Compound, Space group, Case, Method, Mean electron effective mass [m_e]
GeSiO4, P321, at 3 GPa, vdW-DF-cx, 0.89
monoclinic LiGeTaO₅, #15, -1.2% [010] uniaxial strain, DFT-PBEsol, 1.03